First-principles data

wurtzite AlN with Zn on 12.5% of the cation sites and Si on 12.5% of the cation sites, stress-free, one quasi-random Al36Zn6Si6N48 cell, lowest unconstrained path found for polarization reversal in 48 formula units by HSE06 on r2SCAN+rVV10 geometries (remark: not checked against measurements) -> switching barrier 79.4 meV per formula unit
Al-substituted polar orthorhombic Hf<sub>0.5</sub>Zr<sub>0.5</sub>O<sub>2</sub> with Al on 6.25% of cation sites and 1.56% of the O sites vacant to compensate it, +1% biaxially strained (111) film, disorder represented by a single Hf<sub>15</sub>Zr<sub>15</sub>Al<sub>2</sub>O<sub>63</sub> SQS, concerted polarization flip via Pbcm as the oxygens pass between cations from one side of their plane to the other by r2SCAN+rVV10 (remark: not checked against measurements) -> switching barrier 153.9 meV per formula unit, energy of the reversed state relative to the start, with the dopants left in place 14.4 meV per formula unit, spontaneous polarization (half the charge switched along c) 74.5 μC/cm², spontaneous polarization (normal to the film) 42.9 μC/cm²
wurtzite AlN with 25% Sc on the cation sublattice, biaxially strained (-1%) (0001) film, single Al<sub>36</sub>Sc<sub>12</sub>N<sub>48</sub> SQS, coherent polarization reversal through the layered hexagonal phase by r²SCAN (remark: not checked against measurements) -> switching barrier 364.6 meV per formula unit, energy of the reversed state relative to the start, with the dopants left in place 4.1 meV per formula unit
wurtzite GaN with 41.7% Lu on the cation sublattice, σ = 0, Ga<sub>28</sub>Lu<sub>20</sub>N<sub>48</sub> SQS (one configuration), homogeneous P reversal, wurtzite → h-BN-like → inverted wurtzite by r²SCAN (remark: not checked against measurements) -> switching barrier 186.6 meV per formula unit, energy of the reversed state relative to the start, with the dopants left in place -4.0 meV per formula unit, spontaneous polarization (half the charge switched along c) 106.4 μC/cm²
polar orthorhombic (Pca21) ZrO2 with Mg on 3.12% of the cation sites and compensating vacancies on 1.56% of the O sites, (111) film at +2% biaxial strain, one quasi-random Zr31MgO63 cell, lowest unconstrained path found for polarization reversal in 32 formula units by PBEsol (remark: not checked against measurements) -> switching barrier 13.4 meV per formula unit
polar o-Hf<sub>0.5</sub>Zr<sub>0.5</sub>O<sub>2</sub> with 6.25% of the cations replaced by Ti, biaxially strained (+2%) (111) film, single Hf<sub>15</sub>Zr<sub>15</sub>Ti<sub>2</sub>O<sub>64</sub> SQS, coherent polarization reversal by exchange of the polar and nonpolar spacer layers by r²SCAN (remark: not checked against measurements; another path to the same state is lower) -> switching barrier 26.6 meV per formula unit
wurtzite AlN with Sc on 41.7% of the cation sites, (0001) film at -1% biaxial strain, one quasi-random Al28Sc20N48 cell, lowest unconstrained path found for polarization reversal in 48 formula units by r2SCAN+rVV10 (remark: not checked against measurements) -> switching barrier 61.8 meV per formula unit
wurtzite Al0.67Sc0.33N with La on 8.33% of the cation sites, (0001) film at 0% biaxial strain, one quasi-random Al28Sc16La4N48 cell, lowest unconstrained path found for polarization reversal in 48 formula units by HSE06 on r2SCAN+rVV10 geometries (remark: not checked against measurements) -> switching barrier 56.1 meV per formula unit
hexagonal wurtzite Al<sub>0.67</sub>Sc<sub>0.33</sub>N with a cation-site Ti fraction of 4.17% and an anion-site C fraction of 4.17%, σ = 0, Al<sub>30</sub>Sc<sub>16</sub>Ti<sub>2</sub>C<sub>2</sub>N<sub>46</sub> SQS (one configuration), homogeneous P reversal, wurtzite → h-BN-like → inverted wurtzite by HSE06 on r2SCAN+rVV10 geometries (remark: not checked against measurements) -> switching barrier 71.0 meV per formula unit
polar orthorhombic (Pca21) HfO2 with Si on 6.25% of the cation sites and uncompensated vacancies on 1.56% of the O sites, stress-free, one quasi-random Hf30Si2O63 cell, uniform polarization reversal through the tetragonal structure by PBEsol (remark: not checked against measurements; the tetragonal structure is distorted) -> switching barrier 55.0 meV per formula unit, energy of the reversed state relative to the start, with the dopants left in place 26.9 meV per formula unit, spontaneous polarization (half the charge switched along c) 45.8 μC/cm²
Zn and Si co-doped wurtzite AlN (4.17% and 4.17% of cation sites, respectively), σ = 0, Al<sub>44</sub>Zn<sub>2</sub>Si<sub>2</sub>N<sub>48</sub> SQS (one configuration), lowest path found for P reversal of 48 f.u., no constraint on the path by r2SCAN+rVV10 (remark: not checked against measurements) -> switching barrier 92.3 meV per formula unit
wurtzite Al<sub>0.67</sub>Sc<sub>0.33</sub>N with 8.33% Ga on the cation sublattice, biaxially strained (-2%) (0001) film, single Al<sub>28</sub>Sc<sub>16</sub>Ga<sub>4</sub>N<sub>48</sub> SQS, coherent polarization reversal through the layered hexagonal phase by r2SCAN+rVV10 (remark: not checked against measurements) -> switching barrier 392.4 meV per formula unit, energy of the reversed state relative to the start, with the dopants left in place 1.5 meV per formula unit
Bi-substituted polar orthorhombic ZrO<sub>2</sub> with Bi on 18.8% of cation sites and 4.69% of the O sites vacant to compensate it, σ = 0, Zr<sub>26</sub>Bi<sub>6</sub>O<sub>61</sub> SQS (one configuration), lowest path found for P reversal of 32 f.u., no constraint on the path by PBEsol (remark: not checked against measurements; a more distorted form of the stress-free polar phase is lower) -> switching barrier 57.3 meV per formula unit
wurtzite Al<sub>0.75</sub>Sc<sub>0.25</sub>N with 8.33% In on the cation sublattice, σ = 0, Al<sub>32</sub>Sc<sub>12</sub>In<sub>4</sub>N<sub>48</sub> SQS (one configuration), lowest path found for P reversal of 48 f.u., no constraint on the path by PBEsol (remark: not checked against measurements) -> switching barrier 72.8 meV per formula unit
polar o-Hf<sub>0.5</sub>Zr<sub>0.5</sub>O<sub>2</sub> with 6.25% of the cations replaced by Te, zero stress, single Hf<sub>15</sub>Zr<sub>15</sub>Te<sub>2</sub>O<sub>64</sub> SQS, homogeneous polarization switching via Pbcm, O ions crossing the cation planes by r2SCAN+rVV10 (remark: not checked against measurements) -> switching barrier 158.4 meV per formula unit, energy of the reversed state relative to the start, with the dopants left in place 0.7 meV per formula unit, spontaneous polarization (half the charge switched along c) 70.6 μC/cm²
Ni-substituted polar orthorhombic Hf<sub>0.5</sub>Zr<sub>0.5</sub>O<sub>2</sub> with Ni on 6.25% of cation sites and 3.12% of the O sites vacant to compensate it, unstressed, a single quasi-random Hf<sub>15</sub>Zr<sub>15</sub>Ni<sub>2</sub>O<sub>62</sub> supercell, uniform P reversal in which polar and spacer layers trade places by LDA (remark: not checked against measurements) -> switching barrier 51.1 meV per formula unit, energy of the reversed state relative to the start, with the dopants left in place 41.3 meV per formula unit, spontaneous polarization (half the charge switched along c) 46.7 μC/cm²